Calculated properties

formula; symmetry; functional; result
KCuFeSe2; Cccm; r2SCAN+rVV10; "highest magnetic moment on any atom 3.27 Bohr magnetons; spontaneous magnetization 0.00 T; lowest energy among non-FM spin configurations, referenced to FM -28 meV per magnetic atom"
Mn5Ge2Si; Cmcm; r²SCAN; "highest magnetic moment on any atom 3.38 Bohr magnetons; spontaneous magnetization 1.59 T; magnitude of the spin polarisation of the Fermi-level density of states 20 %"